First-principles data

| Formula | Theory | HSE06 BTE lattice thermal conductivity κ_L in the best-conducting direction at room temperature [W m⁻¹ K⁻¹] |
|---|---|---|
| layered perovskite Ca3Ti2O7 | HSE06 | 3.59 |